Calculated properties

An O atom (bonded to 3 In; 3.05 Å from the defect) at interstitial H (charge +1; as a hydroxyl; nearest metals Ga at 2.4 Å, In at 2.6 Å, In at 2.7 Å, In at 3.4 Å and In at 3.6 Å) in amorphous In-Ga mixed oxide with a molar In-to-Ga ratio of 3:1 was studied in DFT (r2SCAN) (remark: not checked against measurements; a learned potential made the glass; without the cell's charged background, about 0.2 eV higher per unit of positive charge; with the core hole its sign may differ), where its initial-state O 1s binding-energy shift (relative to its element's mean in the defect-free film) equals -0.27 eV and its initial-state O 1s binding-energy shift (relative to the same atom without the defect) equals 0.09 eV. An O atom (bonded to 2 In and 2 Zn; 2.61 Å from the defect) at an O vacancy holding two H (charge 0; as two H on metals; the missing O was bonded to 3 In and 1 Zn; nearest metals In at 2.0 Å, In at 2.1 Å, Zn at 2.5 Å, In at 2.6 Å and Zn at 3.2 Å) in amorphous In-Ga-Zn-O (In:Ga:Zn = 2:1:3) was studied in HSE06 on r2SCAN geometries (remark: such values missed their lab check; a learned potential made the glass; the sign means little, as η is near 1), where its quadrupole coupling C_Q of ¹⁷O equals 3.17 MHz. Within ωB97M-V/SMD//B3LYP-D4, the aqueous cleavage of the Si-N bond of Si(NHSiH3)(NH2)2-NH2 (a cluster model of silicon nitride) by H3PO4 (3 further explicit waters, etchant at 1 mol/L, associative path) (remark: this method missed its lab check; in ωB97M-V/SMD it lies below a neighboring minimum, so is no barrier from that side) is found to have a Gibbs energy of the second transition state relative to the separated reactants (2 H transfers, 25 °C) of -19.0 kJ/mol. Al(N(CH3)2)(Me-amd) adsorbed on Al/Cu-terminated η2-CuAl(001) (axes b < c < a) (Me-amd: N,N'-dimethylacetamidinate) was studied in RPBE//rev-vdW-DF2 (remark: the same calculation in rev-vdW-DF2 missed its lab check), where its formation energy (against Al(s), CH4(g), NH3(g) and H2(g)) equals 6.05 eV. Within rev-vdW-DF2, Hf(NH)Cl₂* → HfNCl₂* + H* on Hf/N-terminated HfN(100) (remark: the barrier may be too low, as DFT didn't follow the whole path) is found to have a N-H distance in the transition state (breaking bond) of 1.38 Å, a magnitude of the transition state's imaginary frequency (rigid slab) of 1301 cm-1, a net Bader charge on the adsorbate in the transition state of -1.16 e and a zero-point correction to the forward barrier of -0.12 eV. a rearranged form of fluorinated α-Al2O3(1-102), with terminal F and bridging F, after adsorbing 6.6 HF per nm² (A = 1.22 nm² per surface cell) was studied in r2SCAN+rVV10 (remark: a rebuilt layer, which a real surface needn't reach; from a provisional projection), where its mean H-O ICOHP (added H bonded to 1 O) equals -9.13 eV and its mean H-O bond order ICOBI (added H bonded to 1 O) equals 0.74. the product complex of the vapor-phase ligand redistribution ZrF₄ + GeH₄ → ZrHF₃ + GeH₃F (S = 0) was studied in ωB97M-V//ωB97X-D3(BJ) (remark: not checked against measurements), where its enthalpy at 298 K relative to the separated reactants equals 102.0 kJ/mol. Within hybrid DFT (HSE06), a Si vacancy near the interface of SiO₂ on the polar faces of 4H-SiC (model 3) (Si-face (0001) 4H-SiC/SiO₂ interface 1, 0.6 Å into the 4H-SiC, 3C+1O coordination) (remark: one site in one model; the defect moves or rebonds away from this site; includes a wider rearrangement of the stack; its rebonding leaves an atom further out short of a bond; a broken-symmetry spin state; this method missed its lab check) is found to have a transition level above valence band of amorphous SiO2 (+1/0) of 4.37 eV and a transition level below conduction band of amorphous SiO2 (+1/0) of 3.10 eV. A W dopant on an In site in monoclinic InGaZnO₄ (P2/m) (Ga and Zn ordered in rows, charge +1, spin 1, on the In site with 6 O at a mean 2.19 Å, about C2h symmetry, nucleus: Zn with 4 O at 1.96 to 2.04 Å, 3.55 Å from the atom with the most spin, mean of 4 alike) was studied in hybrid DFT (HSE06) (remark: sensitive to the k-mesh; the isotropic part lacks core polarization), where its principal ⁶⁷Zn hyperfine value (smallest in size) equals 2.66 MHz, its principal ⁶⁷Zn hyperfine value (middle in size) equals 2.72 MHz and its principal ⁶⁷Zn hyperfine value (largest in size) equals 3.21 MHz. A complex of an Al dopant on a Zr site and a Ta dopant on a Hf site in ordered Hf₀.₅Zr₀.₅O₂ (Pc) (polar orthorhombic phase, Hf and Zr in alternate (001) planes, charge -1, spin 1/2, about C1 symmetry, nucleus: O with 1 Ta at 2.01 Å, 1 Zr at 2.14 Å and 1 Hf at 2.16 Å, 2.01 Å from the atom with the most spin) was studied in DD-PBE0 on HSE06 geometries, where its isotropic ¹⁷O hyperfine coupling a equals 3.44 MHz, its axial ¹⁷O hyperfine coupling b (A∥ = a + 2b) equals -2.71 MHz, its quadrupole coupling eQVzz/h of ¹⁷O equals 1.86 MHz and its net spin on the atom (in its Voronoi cell) equals 0.028 electrons. Ba on Hf's site next to a vacancy of O in monoclinic HfO2 (P21/c) (on the O site with 3 Hf neighbours at a mean 2.08 Å, net spin 0 μB at charge 0 and 1 μB at charge -1) was studied in HISS, where its mass-weighted displacement ΔQ between the charge states (0/-1) equals 4.21 amu^½ Å and its largest displacement of an atom between the charge states (0/-1) equals 0.40 Å. Within PBEsol on r2SCAN+rVV10 geometries, a t-ZrO₂ (101) slab in vacuum (P42/nmc, 6 cation layers) (1 Al on Zr sites and 1 F on O sites per 45 Å² cell, second cation layer from the surface, unterminated, Miller indices referred to a 3.6 × 3.6 × 5.2 Å cell) (remark: the same calculation in r2SCAN+rVV10 missed its lab check) is found to have a segregation energy from the film's middle (negative if favorable) of -0.233 eV per Al. Within LAK on r2SCAN geometries, the 18 In atoms in amorphous In-Zn mixed oxide with a molar In-to-Zn ratio of 1:3 (undefected host, quenched structure no. 7) (remark: such values missed their lab check, which had only other elements; a learned potential made the glass) is found to have a mean size of the quadrupole coupling C_Q of ¹¹⁵In (over all) of 182 MHz, a mean size of the quadrupole coupling C_Q of ¹¹⁵In (over the 10 bonded to 5 O) of 184 MHz and a mean size of the quadrupole coupling C_Q of ¹¹⁵In (over the 7 bonded to 6 O) of 178 MHz. the aqueous cleavage of the Si-C bond of Si(OH)3-CH2Si(OH)3 (a cluster model of SiC or SiCO) by HF2⁻ (3 further explicit waters, etchant at 1 mol/L, associative path) was studied in ωB97M-V/SMD//B3LYP-D4 (remark: this method missed its lab check), where its Gibbs energy barrier at 25 °C (largest rise from the reactants or any minimum reached first) equals 137.8 kJ/mol, its log10 of the Eyring rate per bond in s⁻¹ (25 °C, 1 mol/L of etchant) equals -11.3 and its log10 of the second-order Eyring rate constant per bond in L mol⁻¹ s⁻¹ (25 °C, dilute limit) equals -11.3. the reaction SiH3N(CH3)2* → N(CH3)2* + SiH3* on Si-terminated tetragonal WSi2(112) precovered with 9.6 CO per nm² (1.24 nm² cell) was studied in harmonic transition-state theory on RPBE//rev-vdW-DF2 (remark: the surface itself rearranges; the layer rearranges into a lower form than its reference; an adsorbed state may be short-lived; the layer has a lower arrangement that the search missed; counts from the reactant's rearranged layer; the top may be too high, as its layer is in a higher form than the reactant's; the search may have missed a lower arrangement of the layer; may include a further rebuilding of the surface; the layer is metastable; may be too fast, as any rise to the separated fragments isn't counted; the reactant is unbound in this method, so this means little), where its log10 of the forward rate constant in s⁻¹ (200 °C) equals -8.0, its log10 of the forward rate constant in s⁻¹ (300 °C) equals -4.6 and its log10 of the forward rate constant in s⁻¹ (400 °C) equals -2.3. Within RPBE//rev-vdW-DF2, SiH₃Cl* on Mo₃Si(110) (Si-terminated) with 17.7 Mo per nm² pre-adsorbed (lateral cell area: 1.35 nm²) (remark: the same calculation in rev-vdW-DF2 missed its lab check on clean surfaces; an adsorbed state may be short-lived; it may split as it lands; it binds differently on the clean surface) is found to have a change in adsorption energy from the clean surface (positive if weaker) of 0.66 eV. Within r2SCAN on HSE06 geometries, a complex of a Ta dopant on a Zr site and an Y dopant on a Zr site in monoclinic ZrO₂ (P2₁/c) (charge +1, spin 1/2, about C1 symmetry, nucleus: Zr with 7 O at 2.03 to 2.34 Å, 2.17 Å from the atom with the most spin) (remark: the isotropic part is numerically unsure by about 3 MHz; the isotropic part lacks core polarization; in a test radical the isotropic part was over 25% off the all-electron value) is found to have an isotropic ⁹¹Zr hyperfine coupling a of 10.1 MHz. Within RPBE//rev-vdW-DF2, Mo(PF₃)₆* on Si-terminated Mo₅Si₃(110) (remark: the same calculation in rev-vdW-DF2 missed its lab check) is found to have an adsorption energy (negative if bound) of 0.26 eV and a formation energy (against Mo(s), HF(g), PH3(g) and H2(g)) of -7.67 eV. One impact of a neutral 25 eV Xe atom on a-SiO₂ bearing 4.1 Si–CH₃ groups per nm² (incident along the normal, on a line that passes 0.98 Å from H 1.2 Å above the top and 1.54 Å from H 1.4 Å above the top, slab at 0 K) was studied in PBEsol on r2SCAN geometries (remark: not checked against measurements; a longer run might end differently; one trajectory, not a mean; a learned potential made the glass), where its lasting energy change (of the relaxed slab holding the Xe and whatever left it, at rest, over the untouched slab and the free projectile) equals 1.55 eV. Within optB86b-vdW, a bilayer of H-WSeTe (Se-W-Te from the bottom) in AbA CbC stacking (stacking sequence read from the bottom up, capital letters denote anions) (remark: not checked against measurements) is found to have a valence band maximum relative to the vacuum above of -4.231 eV and a conduction band minimum relative to the vacuum above of -3.345 eV. Pca2₁ ZrO₂ with Y on 6.25% and Mo on 3.12% of the cation sites (no applied stress, one quasirandom Zr₂₉Y₂MoO₆₄ supercell, single-domain homogeneous reversal by way of the T phase (P4_2/nmc)) was studied in DFT (r2SCAN) (remark: not checked against measurements), where its switching barrier equals 25.4 meV per formula unit, its energy of the reversed state relative to the start, with the dopants left in place equals -5.9 meV per formula unit and its spontaneous polarization (half the charge switched along c) equals 49.6 μC/cm². B on Be's site in wurtzite BeO (P63mc) (net spin 1 μB at charge -2 and 0 μB at charge -3, in a metastable form at charge -2) was studied in DD-r2SCAN (remark: one charge is never the lowest (negative U); such values missed their lab check), where its vertical photoionization energy (electron release from charge -3) equals 5.05 eV and its vertical emission energy if radiative (hole capture at charge -3) equals 6.67 eV. Within DFT (r2SCAN), cubic LiF (Fm-3m) (under uniaxial tension along [111], all other stress components relaxed) (remark: past the first instability in r2SCAN) is found to have a volume change (at 32.5% tensile strain) of 34.7 %, a volume change (at 35% tensile strain) of 38.3 %, a volume change (at 37.5% tensile strain) of 42.1 %, a volume change (at 40% tensile strain) of 46.1 %, a volume change (at 42.5% tensile strain) of 50.1 % and a volume change (at 45% tensile strain) of 54.9 %. An added F atom (bonded to 1 Ga at 1.78 Å; 0.9 Å into the amorphous SiO2 from the interface at the Ga face (0001) of GaN) at a Ga dangling bond (backed by three N) with added F (charge 0; at the interface at the Ga face (0001) of GaN) in a stack of polar-oriented GaN with SiO₂ overlayers was studied in hybrid DFT (HSE06) (remark: one small model of the interface), where its intrinsic-atomic-orbital (IAO) charge of F (ground state) equals -0.54 e.